Within r2SCAN+rVV10, BaZnSb2 [I4/mmm] is found to have a calculated band gap with SOC of 0.00 eV.